[r2SCAN+rVV10] TlInZrSe3 (P21/m): dNN(Zr–Se) = 2.62 Å, dNN(In–Se) = 2.82 Å, dNN(Tl–Se) = 3.28 Å
[DFT (r2SCAN)] VMnGa5 (Cmmm): avg. Bader vol. (V) = 11.2 Å^3, avg. Bader vol. (Mn) = 12.2 Å^3, avg. Bader vol. (Ga) = 16.3 Å^3
[r2SCAN+rVV10] CsNaAg2I4 (I222, orthorhombic): dNN(Ag–I) = 2.67 Å, dNN(Na–I) = 3.05 Å, dNN(Cs–I) = 3.79 Å
[DFT (r2SCAN)] Rb3RuH7 (Fmm2, orthorhombic): number of electrons in occupied 4p states per Rb atom = 6.0, DOS-weighted average of E − E_VBM over occupied Rb 4p states = -11.34 eV, number of electrons in occupied 4d states per Ru atom = 7.5, DOS-weighted average of E − E_VBM over occupied Ru 4d states = -1.58 eV, number of electrons in occupied 1s states per H atom = 1.3, DOS-weighted average of E − E_VBM over occupied H 1s states = -2.78 eV
[DFT (r2SCAN)] RhGe13Si17P (Pm, monoclinic): avg. Bader vol. (Rh) = 23.0 Å^3, avg. Bader vol. (Ge) = 22.7 Å^3, avg. Bader vol. (Si) = 19.5 Å^3, avg. Bader vol. (P) = 20.8 Å^3
[DFT (r2SCAN)] KCuNpS3 (Cmcm, orthorhombic): Nv at 300 K = 2e+20 per cm³, spacing between the uppermost valence band and the next one of like spin = 0.01 eV, energy separation between the spin-up and spin-down valence-band maxima = 0.26 eV
[DFT (r2SCAN)] TiCrRuGa (F-43m): λ_dip (reflectance) = 530 nm, reflectance at the dip = 48 %
[DFT (r2SCAN)] PrCu2Ge2 (I4/mmm, tetragonal): shear modulus = 60.8 GPa, elastic modulus = 153 GPa, negative ratio of transverse to axial strain = 0.26, mass density = 7.77 g/cm3, hydrostatic bulk modulus = 106 GPa, universal elastic anisotropy index = 0.16
[r2SCAN+rVV10] SrLa2GeN (P4/mmm, tetragonal): plasma frequency ωp = 3.40 eV, Fermi velocity vF (rms) = 5.14 ×10⁵ m/s, electrical resistivity times electron MFP = 22.1 ×10⁻¹⁶ Ω m², smallest principal plasma frequency = 3.07 eV, largest principal value of ωp = 3.56 eV, resistivity–mean free path product along the best axis = 20.2 ×10⁻¹⁶ Ω m²
[DFT (r2SCAN)] CuHgPu2O8 (Pm, monoclinic): volume per atom = 13.5 Å³/atom
[DFT (r2SCAN)] RbRu2O8 (R-3m, rhombohedral): dNN(Ru–O) = 1.70 Å, dNN(Rb–O) = 2.95 Å
[hybrid DFT (HSE06)] RbCuCdSe2 (Cmme, orthorhombic): computed VBM–CBM gap = 2.63 eV
[r2SCAN+rVV10 shifted to the HSE06 gap] Cs2CaThTe4 (P2/m, monoclinic): long-wavelength index of refraction = 2.40, electronic part of the relative permittivity (εel) = 5.77, index of refraction at 589 nm = 2.67, optical anisotropy Δn in the long-wavelength limit = 0.107, Δn(589 nm) = 0.184, direct absorption onset at α = 1 μm⁻¹ = 2.58 eV
[DFT (r2SCAN)] Sc6MoSb2 (P-62m, hexagonal): interband part of Im ε(ω) at a photon energy of 0.5 eV = 49, interband part of Im ε(ω) at a photon energy of 0.75 eV = 36, interband part of Im ε(ω) at a photon energy of 1 eV = 26, interband part of Im ε(ω) at a photon energy of 1.25 eV = 25, interband part of Im ε(ω) at a photon energy of 1.5 eV = 25, interband part of Im ε(ω) at a photon energy of 2 eV = 18
[DFT (r2SCAN)] Sr3RhCu (P21/m, monoclinic): dNN(Rh–Cu) = 2.47 Å, dNN(Sr–Rh) = 3.02 Å
[DFT (r2SCAN)] Ca2Cu3Si (P63/mmc): interband part of Im ε(ω) at a photon energy of 3 eV = 10, interband part of Im ε(ω) at a photon energy of 5 eV = 5.9